Crystal; Space group; Functional; Wavenumber of the lowest-lying optical phonon at the Brillouin zone centre (negative if imaginary) [cm^-1]
hexagonal close-packed Pd; -; GGA-PBEsol; 71.29
InAlO₃; Cm, #8; MACE-MPA-0 (machine-learned potential); 75.20